Computed values

## interstitially incorporated Na in amorphous Si4O5N2, most stable site in each amorphous cell, cell-averaged
r2SCAN+rVV10 on r2SCAN geometries results
remark: not checked against measurements; a learned potential made the glass; charge or spin leaves the guest in some cells
trap level E_t − E_v (+/0): 2.71 eV

## GaAl7N8 [Cm, #8], Fe interstitial (Fe_{i}), ordered phase of the alloy
HSE06 results
remark: a lower state may be missing; less sure for a partly filled d or f shell; the host's gap may be too narrow; this method missed its lab check
trap level E_t − E_v (2+/+): 1.95 eV
trap depth E_c − E_t (2+/+): 3.27 eV
trap level E_t − E_v (+/0): 3.99 eV
trap depth E_c − E_t (+/0): 1.24 eV

## monoclinic Ga2O3, Mg-for-Ga substitution (Mg_{Ga}), at the Ga site with 6 O neighbors (average distance 2.00 Å), spin moment 2 μB in the +1 charge state and 1 μB in the 0 charge state, with the 0 charge state in a metastable structure
HSE06 results
trap level E_t − E_v (+/0): 0.43 eV
trap depth E_c − E_t (+/0): 3.77 eV

## 2H-MoSe2 [P63/mmc], B on Mo's site
G0W0@r2SCAN + r2SCAN+rVV10 relaxation energies results
remark: a charge may not be stable; a lower state may be missing; not converged with the cell's size; not checked against measurements
trap level E_t − E_v (-/2-): 1.11 eV

## α-CaF2, C interstitial (C_{i})
G0W0@r2SCAN + r2SCAN relaxation energies results
remark: a lower state may be missing; the host's gap may be too narrow; a doubtful quasiparticle; not converged with the cell's size; not checked against measurements
trap level E_t − E_v (2+/+): 5.17 eV

## interstitial S inside the layer in free-standing monolayer WS2 (2H) under 2% biaxial tension
r2SCAN+rVV10 results
remark: the carrier is lower when delocalised; the same atoms are lower as another defect; one charge is never the lowest in HSE06 (negative U); an unsure charge correction; such values missed their lab check
trap level E_t − E_v (-/2-): 1.96 eV
trap depth E_c − E_t (-/2-): -0.49 eV
(-1/-2) transition level referenced to vacuum: -3.85 eV

## rhombohedral LaAlO3 [R-3c, #167], Sn-for-Al substitution (Sn_{Al})
DD-RSH-CAM + a hydrogenic model with r2SCAN's band mass results
remark: r2SCAN misplaces the host's 4f levels; the host's gap may be too wide; this method missed its lab check
trap level E_t − E_v (+/0): 6.37 eV
trap depth E_c − E_t (+/0): 0.01 eV

## wurtzite CdSe [P63mc], interstitial N
r2SCAN+rVV10 with HSE06 band edges results
remark: a lower state may be missing; spin-orbit coupling matters here, and is left out
trap level E_t − E_v (+/0): 0.88 eV
trap depth E_c − E_t (+/0): 0.70 eV

## monoclinic ZrO2 [P21/c], Mo on Zr's site, net spin 2 μB at charge 0 and 3 μB at charge -1
r2SCAN results
remark: this method missed its lab check
trap level E_t − E_v (0/-): 3.28 eV
trap depth E_c − E_t (0/-): 0.88 eV

## monoclinic HfO2 [P21/c], Ti on Hf's site next to interstitial H, in its lowest form at each charge
r2SCAN results
remark: not checked against measurements
trap level E_t − E_v (+/0): 2.90 eV
pressure coefficient of the (+1/0) transition level relative to the valence band maximum: 6 meV/GPa
linear pressure coefficient of E_CBM − ε(+1/0): -1 meV/GPa

## HfZrO4 [Pc, #7], Ga-for-Hf substitution (Ga_{Hf}), μ_tot(q = -1) = 0 μB, μ_tot(q = -2) = 1 μB
r2SCAN results
remark: one charge is never the lowest (negative U); one charge would lose its carrier to a band; the host itself traps this carrier about as well; this method missed its lab check
trap level E_t − E_v (-/2-): 4.62 eV
trap depth E_c − E_t (-/2-): -0.16 eV

## O-for-Cl substitution in a freestanding monolayer of BiOCl
dielectric-dependent range-separated hybrid r2SCAN results
remark: such values missed their lab check
trap level E_t − E_v (0/-): 1.75 eV
trap depth E_c − E_t (0/-): 3.18 eV
(0/-1) transition level referenced to vacuum: -7.05 eV

## zinc-blende AlAs [F-43m], Ru on Al's site
HSE06 results
remark: less sure for a partly filled d or f shell
trap level E_t − E_v (+/0): 0.88 eV
trap depth E_c − E_t (+/0): 1.21 eV
trap level E_t − E_v (0/-): 1.50 eV
trap depth E_c − E_t (0/-): 0.59 eV

## diamond cubic Si [Fd-3m, #227], defect pair of the Fe interstitial and the H interstitial (Fe_{i}–H_{i}), net magnetization 2 μB (q = +1), 3 μB (q = 0), metastable geometry for q = +1
HSE06 results
trap level E_t − E_v (+/0): 0.20 eV
trap depth E_c − E_t (+/0): 0.94 eV

## an adatom of F on free-standing monolayer arsenene (buckled honeycomb)
r2SCAN+rVV10 results
remark: such values missed their lab check
trap level E_t − E_v (0/-): 1.12 eV
trap depth E_c − E_t (0/-): 0.80 eV
(0/-1) transition level referenced to vacuum: -4.55 eV

## F adatom on free-standing monolayer h-BN
r2SCAN+rVV10 results
remark: depends on the cell's size; such values missed their lab check
trap level E_t − E_v (+/0): -0.49 eV
(+1/0) transition level referenced to vacuum: -6.53 eV

## a vacancy of S beside a vacancy of S in the same plane in free-standing monolayer MoSSe (Janus 2H)
HSE06 results
remark: the same atoms are lower as another defect; a charge is only barely stable; such values missed their lab check
trap level E_t − E_v (+/0): 0.08 eV
trap depth E_c − E_t (+/0): 2.03 eV
(+1/0) transition level referenced to vacuum: -5.99 eV

## in-plane V_Se–V_Se complex in freestanding single-layer GaSe
rev-vdW-DF2 results
remark: such values missed their lab check
trap level E_t − E_v (2+/+): -0.28 eV
trap depth E_c − E_t (2+/+): 2.14 eV
(+2/+1) transition level referenced to vacuum: -6.30 eV
trap level E_t − E_v (+/0): 0.09 eV
trap depth E_c − E_t (+/0): 1.78 eV
(+1/0) transition level referenced to vacuum: -5.93 eV

## beta-Si3N4 [P63/m], Si on N's site next to interstitial H, in its lowest form at each charge
DD-r2SCAN results
remark: the pair may not be bound; not checked against measurements
trap level E_t − E_v (0/2-): 5.15 eV
pressure coefficient of the (0/-2) transition level relative to the valence band maximum: -9 meV/GPa
linear pressure coefficient of E_CBM − ε(0/-2): 23 meV/GPa

## sinoite (Si2ON2), Ta-for-Si substitution (Ta_{Si})
r2SCAN with HSE06 band edges results
remark: spin-orbit coupling matters here, and is left out; less sure for a partly filled d or f shell; the host's gap may be too narrow; this method missed its lab check
trap level E_t − E_v (+/0): 3.86 eV
trap depth E_c − E_t (+/0): 2.76 eV
trap level E_t − E_v (0/2-): 5.09 eV
trap depth E_c − E_t (0/2-): 1.52 eV

## zinc-blende GeSi, Au-for-Si substitution (Au_{Si})
r2SCAN with HSE06 band edges results
remark: spin-orbit coupling matters here, and is left out; less sure for a partly filled d or f shell
trap level E_t − E_v (0/-): 0.67 eV
trap depth E_c − E_t (0/-): 0.42 eV

## an adatom of Sb on free-standing monolayer InSe
HSE06 results
remark: the same atoms are lower as another defect; such values missed their lab check
trap level E_t − E_v (0/-): 1.45 eV
trap depth E_c − E_t (0/-): 0.82 eV
(0/-1) transition level referenced to vacuum: -4.98 eV

## 3C-SiC, La-for-C substitution (La_{C})
r2SCAN with HSE06 band edges results
remark: not converged with the cell's size; less sure for a partly filled d or f shell; an unsure finite-size correction; a charge may not be stable; this method missed its lab check
trap level E_t − E_v (2+/+): 1.86 eV
trap depth E_c − E_t (2+/+): 0.37 eV

## N on S's site beside N on S's site in the same plane in free-standing monolayer 2H-MoS2
rev-vdW-DF2 results
remark: such values missed their lab check
trap level E_t − E_v (-/2-): 1.97 eV
trap depth E_c − E_t (-/2-): -0.25 eV
(-1/-2) transition level referenced to vacuum: -4.19 eV

## diamond (C), defect pair of a substitutional O atom and a substitutional O atom (O_{C}–O_{C}), ground-state configuration in each charge state
DD-r2SCAN results
remark: the spin is unsure
trap level E_t − E_v (+/0): 2.17 eV
pressure coefficient of the (+1/0) transition level relative to the valence band maximum: 11 meV/GPa
linear pressure coefficient of E_CBM − ε(+1/0): -6 meV/GPa

## one N atom replacing one O atom in a-In2O3, on a fourfold-coordinated O site with In neighbors at 2.10, 2.18, 2.21 and 2.22 Å in the defect-free host
HSE06 results
remark: a learned potential made the glass; not checked against measurements, and a related check on crystals missed; one site in one model
trap level E_t − E_v (+/-): 1.82 eV

## V_Sn in free-standing monolayer 1T-SnSe2
r2SCAN+rVV10 + SOC results
remark: such values missed their lab check
trap level E_t − E_v (-/2-): 1.61 eV
trap depth E_c − E_t (-/2-): -0.53 eV
(-1/-2) transition level referenced to vacuum: -4.68 eV

## CuAu-I GaAlAs2, Ag-for-Al substitution (Ag_{Al}), ordered phase of the alloy
HSE06 results
remark: less sure for a partly filled d or f shell
trap level E_t − E_v (0/-): 0.49 eV
trap depth E_c − E_t (0/-): 1.36 eV
trap level E_t − E_v (-/2-): 0.84 eV
trap depth E_c − E_t (-/2-): 1.01 eV

## chlorine atom replacing sulfur in a free-standing 1T-HfS2 monolayer
r2SCAN+rVV10 + SOC results
remark: a shallow level, mostly set by the cell's size; depends on the cell's size; such values missed their lab check
trap level E_t − E_v (+/0): 1.33 eV
trap depth E_c − E_t (+/0): 0.23 eV
(+1/0) transition level referenced to vacuum: -5.31 eV

## YAG (Y3Al5O12) [Ia-3d], interstitial Ru
r2SCAN with HSE06 band edges results
remark: a lower state may be missing; less sure for a partly filled d or f shell; a charge may not be stable; the host's gap may be too narrow
trap level E_t − E_v (2+/+): 3.86 eV
trap depth E_c − E_t (2+/+): 2.40 eV
trap level E_t − E_v (+/0): 4.07 eV
trap depth E_c − E_t (+/0): 2.18 eV

## YAl3N4 [Cm, #8], As-for-Al substitution (As_{Al}), alloy with ordered site occupancy, 2a crystallographic site with 4 adjacent nitrogen atoms, 1.96 Å away on average
r2SCAN with HSE06 band edges results
remark: a charge may not be stable; the host's gap may be too narrow
trap level E_t − E_v (2-/3-): 3.53 eV
trap depth E_c − E_t (2-/3-): 0.18 eV

## interstitially incorporated Ga in amorphous Si4O5N2, most stable site in each amorphous cell, cell-averaged
PBEsol on r2SCAN geometries results
remark: not checked against measurements; a learned potential made the glass; charge or spin leaves the guest in some cells; inside a band
trap level E_t − E_v (3+/2+): -0.21 eV